Simulation summary

We ran r2SCAN+rVV10 on the (102) surface plane of BiCaLi (Pnma, #62) and found that its surface formation energy is 0.8 J m-2.